BaK2O4Th (P2/m, #10) by r²SCAN -> electron effective mass at 3° from the normal to the bc plane 0.54 m_0, electron mass parallel to the b-axis 0.63 m_0, conduction-band effective mass at 3° from the c axis 0.64 m_0
Li2PaRb2Se4 (C2/m, #12) by r2SCAN+rVV10 -> electron mass parallel to the b-axis 2.7 m_0, conduction-band effective mass at 2° from the c axis 28 m_0